Crystal; Space group; Case; Theory; Remark; Result
pristine monoclinic HfO2(-111); -; ligand transfer O* + TaF5 → O-TaF4* + F*, which hands F to a top Hf atom (originally bonded to 6 O), surface unit cell of 1.31 nm²; r2SCAN+rVV10; "not checked against measurements; a higher saddle may lie on the way"; "activation energy from the adsorbed state 0.58 eV; ETS − E_separated reactants -3.00 eV; reverse barrier 0.45 eV"
inward migration of F at the (0001) surface of ferromagnetic Co; -; fluorine at 2.1 atoms per nm², moving from its lowest energy minimum at depths up to 2.15 Å to its lowest at depths of 2.15 to 4.3 Å; rev-vdW-DF2; "not checked against measurements; a lower route may have been missed"; preexponential factor A at 300 °C 4.5e+12 s⁻¹
a-InGaZnO4 obtained at a quenching rate of 3 K ps⁻¹; -; "O atom (bonded to 2 In and 1 Ga; to 2 In, 1 Ga and 1 Zn without the defect; 3.45 Å from the defect) at interstitial H (charge +1; as a hydroxyl; nearest metals Zn at 2.3 Å, Zn at 2.4 Å, Zn at 2.5 Å, Ga at 2.6 Å and In at 2.9 Å)"; HSE06 on r2SCAN geometries; "such values missed their lab check; a learned potential made the glass; includes a lasting rearrangement of the glass"; ¹⁷O quadrupole coupling constant (C_Q) -4.81 MHz
zinc-blende GaAs; F-43m; Te on As's site next to a vacancy of Ga, net spin 1 μB at charge -1 and 0 μB at charge -2; HSE06 hybrid DFT; such values missed their lab check; "effective mode energy in charge state -1, one-dimensional -1/-2 configuration coordinate 11 meV; reorganization energy in charge state -2, from the optimized geometry of charge state -1 0.25 eV; electron–phonon coupling strength (Huang–Rhys factor) in charge state -2, from the geometry of charge state -1 18; effective mode energy in charge state -2, one-dimensional -1/-2 configuration coordinate 14 meV; emission FWHM at 0 K for electron capture in charge state -1 0.16 eV"
reaction Al(CH3)3* → Al(CH3)2* + CH3* on Al/Ni-terminated NiAl(110) precovered with 3.0 (EtCp) per nm²; -; 1.64 nm² surface supercell; harmonic transition-state theory on RPBE//rev-vdW-DF2; "it may split as it lands; the saddle has no imaginary mode on a rigid slab; the layer rearranges into a higher form than its reference, and a lower one may exist; the reactant is unbound in this method, so this means little"; "log10 of the forward rate constant in s⁻¹ at 200 °C 5.8; log10 of the forward rate constant in s⁻¹ at 300 °C 6.8; log10 of the forward rate constant in s⁻¹ at 400 °C 7.5"
indium monophosphide (InP); -; silicon–oxygen complex (Si_In–O_P), q = +2; r2SCAN meta-GGA; -; "mean Bader charge on 2 In atoms at 4.2 Å from the defect centre 0.83 e; mean Bader charge on 2 P atoms at 4.7 Å from the defect centre -0.81 e; mean Bader charge on 2 In atoms at 4.9 Å from the defect centre 0.83 e"
trisilicon tetranitride (Si3N4); -; recoiling N atom, β-Si3N4 structure, on a threefold axis, 3-fold coordinated by Si, 182-atom supercell at 0 K, PKA direction [-0.96 1 -0.04 0.97], 15° from the nearest bond direction, impact parameter 0.5 Å with the Si atom 1.7 Å ahead, single trajectory at a PKA energy of 42.8 eV; PBEsol on r2SCAN geometries; not checked against measurements; highest potential energy of any trajectory frame, referenced to the ideal crystal 32.01 eV
the reaction SiH3N(CH3)2* → SiH2N(CH3)2* + H* on Si-terminated TaSi2(10-12) precovered with 17.7 Ta per nm²; -; 1.53 nm² cell; optB88-vdW//rev-vdW-DF2; "the same calculation in rev-vdW-DF2 missed its lab check on clean surfaces' barriers; the layer has a lower arrangement that the search missed"; ETS − E(gas-phase reactant) -3.32 eV
LiNbO3-type lithium metatantalate; -; gold-for-tantalum substitution (Au_Ta); r2SCAN meta-GGA; -; "shortest Au–O bond length, q = +3 1.97 Å; Au off-site displacement, q = +3 0.17 Å; shortest Au–O bond length, q = +2 1.97 Å; Au off-site displacement, q = +2 0.10 Å; shortest Au–O bond length, q = +1 1.98 Å; Au off-site displacement, q = +1 0.11 Å"
bilayer of HfSSe (S-Hf-Se from the bottom) on HfSSe (Se-Hf-S from the bottom) in AcB CbA stacking; -; bottom-up stacking notation, uppercase anions; optB86b-vdW; not checked against measurements; "valence band maximum with respect to the top-surface vacuum level -5.845 eV; conduction band edge with respect to the vacuum level above the slab -5.317 eV"
tantalum monophosphide (TaP); I41md; free-standing 2.85 nm thick (001) film, asymmetrically terminated, 20 atomic layers with Ta topmost, temperature 300 K, transport axis: in-plane <100> with the larger conductance, atomic-sphere-projected; r2SCAN meta-GGA; "magnetic here, unlike the bulk, perhaps spuriously; functionals differ widely on its moments"; "layer-resolved ballistic conductance fraction (layer 1 from the top, Ta plane) 27.5 %; layer-resolved ballistic conductance fraction (layer 2 from the top, P plane) 1.1 %; layer-resolved ballistic conductance fraction (layer 3 from the top, Ta plane) 12.1 %; layer-resolved ballistic conductance fraction (layer 4 from the top, P plane) 0.8 %; layer-resolved ballistic conductance fraction (layer 5 from the top, Ta plane) 7.5 %; layer-resolved ballistic conductance fraction (layer 6 from the top, P plane) 0.6 %"
adsorbed Co monomer on N-modified Ru(0001) (¼ ML N); -; -; GGA-PBEsol; the added element's arrangement is assumed; "shortest interatomic distance to N at the equilibrium adsorption site (lowest in energy) 1.78 Å; had at the global-minimum site (zero at the clean surface's outermost atom) 0.78 Å; net Bader charge at the lowest-energy adsorption site 0.40 e; absolute Hirshfeld spin moment of the adatom at its most stable site 1.49 μ_B"
amorphous In-Ga-Zn oxide (In:Ga:Zn = 1:2:1); -; O atom (neighbours Ga at 1.89 Å (which has 5 O), Ga at 1.89 Å (5 O), Zn at 1.98 Å (4 O)), defect-free, quenched sample 8, 1 eV broadening, energy scale calibrated to ZnO's measured peak; r2SCAN with a full core hole; "not checked against measurements; a learned potential made the glass"; peak photoabsorption cross section in the single-peaked O K-edge spectrum 1.37 Mb
In-Ga-O in the amorphous phase (In:Ga at. ratio 1:1); -; "Ga atom (bonded to 5 O; 3.99 Å from the defect) at an O vacancy holding one H (charge +1; as H on metal; the missing O was bonded to 3 In and 1 Ga; nearest metals In at 2.5 Å, In at 2.5 Å, In at 2.7 Å, Ga at 2.7 Å and In at 3.0 Å)"; LAK on r2SCAN geometries; "such values missed their lab check; a learned potential made the glass; includes a lasting rearrangement of the glass"; gallium-71 quadrupolar coupling C_Q 18.2 MHz
the reaction Ir(acac)(CO)2* → Ir(CH3C(O)CC(CH3)O)(CO)2* + H* on Ir(111) precovered with 15.5 Zn per nm²; -; 1.61 nm² cell, acac: acetylacetonate; rev-vdW-DF2; -; "d(C–H) at the transition state for the bond being cleaved 1.90 Å; ν‡ (magnitude of the imaginary frequency, fixed slab) 1071 cm⁻¹; net Bader charge of the adsorbate at the transition state -1.20 e; ZPVE correction to the forward barrier height -0.27 eV"
free-standing ZrO2 slab (parent phase: polar orthorhombic Pca21, orientation: (001), cation layers: 6); -; c as the polar axis, biaxial strain of -1.5%, OH⁻/H⁺ adsorbed on the positive/negative polar surfaces, 1 each per 26 Å²; HSE06 on r2SCAN+rVV10 geometries; "not checked against measurements; rough, as the bare film leaves this phase"; H2O uptake energy of the bare film, normalised to the number of charge pairs placed on its faces (negative if favourable) -0.123 eV
In-Ga-O in the amorphous phase (In:Ga at. ratio 2:1); -; "O atom (neighbours Ga at 1.84 Å (which has 4 O), Ga at 2.05 Å (5 O), In at 2.21 Å (6 O), In at 2.43 Å (6 O); 2.68 Å from the defect) at an O vacancy (charge 0; the missing O was bonded to 1 In and 2 Ga; nearest metals Ga at 1.5 Å, In at 2.1 Å, Ga at 2.1 Å, In at 3.0 Å and In at 3.5 Å), 1 eV line broadening, absolute energy scale set by the measured peak of ZnO"; r2SCAN with a full core hole; "not checked against measurements; a learned potential made the glass"; "absolute height of the 1st of 2 peaks in the oxygen K-edge absorption spectrum 1.21 Mb; maximum cross-section σ_max of O K-edge absorption peak 2 of 2 0.69 Mb"
AlN(0001) with 75% of a monolayer of F, counted per top Al atom; -; recoil ejection of Al from the surface, surface-normal outward recoil, Al with 3 Al-N / 2 Al-F bonds to the surface, 1.69 Å below the topmost atom, lateral cell 1.00 nm², 0 K; HSE06 on r2SCAN geometries; not checked against measurements; unrelaxed binding energy of Al (cost of removal as a neutral atom, all atoms fixed) 13.51 eV
Si(111), with one OH on each top Si atom; -; ordered monolayer of the aminosilane C12H29NSi (O-H* + R-SiMe2(NMe2) → O-SiMe2R* + HNMe2, R = octyl), molecules packed at 2.61 per nm², 1 to a cell; r2SCAN+rVV10 on rev-vdW-DF2 geometries; not checked against measurements; energy of reaction per attached molecule starting from the unfunctionalised substrate and the gas (negative if downhill) -1.28 eV
interstitial H in amorphous In-Si oxide (In:Si = 14:1); -; 152-atom sample no. 4, Fermi level at the conduction band minimum, against ½H2; DD-PBE0; "a learned potential made the glass; the activation energy is too high, to judge by measurements on In-Ga-Zn oxides"; E_f + Em (lowest formation energy, long-range migration barrier), q = +1 0.06 eV
Al(CH3)F* dissociation to Al(CH3)* + F* on the RuAl(110) surface exposing both Al and Ru; -; -; rev-vdW-DF2; this method puts whole depositions too far uphill; reaction energy with each species adsorbed separately 0.49 eV
silicon nitride wet-etch step in which aqueous F⁻ with NH4⁺ breaks the Si-N bond of the model cluster Si(NHSiH3)F2-NHSiH3; -; 3 additional explicit water molecules, 1 M preassociated etchant, associative pathway; PBE0-D3(BJ)/SMD//B3LYP-D4; this method missed its lab check; "ΔGRC relative to isolated reactants (T = 25 °C) 19.1 kJ mol⁻¹; ΔG of TS1 for Si-F bond formation at 25 °C with respect to the separate reactants 31.5 kJ mol⁻¹; ΔG of the first intermediate (adduct) vs. separated reactants at 25 °C -5.9 kJ mol⁻¹; TS2 free energy referenced to the free reactants (H-transfer step, T = 25 °C) 22.5 kJ mol⁻¹; free energy of intermediate 2 (an adduct) with respect to the isolated reactants at 25 °C 13.6 kJ mol⁻¹; ΔG(isolated reactants → TS3) at 25 °C with the Si-O bond forming in TS3 50.0 kJ mol⁻¹"
single V atom on freestanding 1T-TiS2 monolayer with one S vacancy in the top S layer; -; -; rev-vdW-DF2 on r2SCAN+rVV10 geometries; "not checked against measurements; a trap on the path costs more to leave; assumes that the spin changes freely"; "penetration barrier from above, relative to the landing site 0.42 eV; Ea for penetration of the sheet from below, from the landing site 0.91 eV"
free-standing (101)-oriented anatase TiO2 film (I41/amd, 6 cation layers thick); -; unpassivated slab, 2×1 in-plane supercell, 2 Gd in place of Ti and 1 missing O per 39 Å², dopants in the second cation plane; r2SCAN+rVV10; not checked against measurements; "mean effective coordination number (ECoN) of Gd 5.6; average nearest-neighbor bond length of Gd 2.279 Å; mean QTAIM charge of Gd 2.16 e; shortest Gd–Gd distance 3.53 Å; d_min(Gd–V_O) 0.70 Å; average change in bond vectors far from the dopants 0.04 Å"